Simulation summary

crystal & symmetry & method & net magnetic moment [μB/atom] \\
\hline
cadmium germanium nitride & I-42d, #122 & DFT (PBEsol) & 0.0 \\
α-anhydrous magnesium sulfate & - & hybrid DFT (HSE06) & 0.0 \\
Sn4SCl6 & Imm2, #44 & HSEsol & 0.0 \\
mercury cadmium oxide (HgCd2O3) & C2/m, #12 & DFT (r2SCAN) & 0.0 \\
rubidium niobate & I-43m, #217 & r2SCAN+rVV10 & 0.0 \\
Co5Pd & P-62m & DFT (r2SCAN) & 1.6 \\
rubidium potassium silver hydride (Rb2KAgH5) & I4/mcm, #140 & DFT (r2SCAN) & 0.0 \\
Cr2AsO6 & P42/mnm & DFT (PBE) & 0.0 \\
nickel manganese oxide (NiMn2O6) & Pnnm, #58 & r2SCAN+U & 0.0 \\
cesium sulphate & C2/m, #12 & DFT (PBE) & 0.0 \\
PbBiCuFe2S6 & Cm, #8 & DFT (r2SCAN) & 0.0 \\
AgIrF7 & C2 & DFT (r2SCAN) & 0.0 \\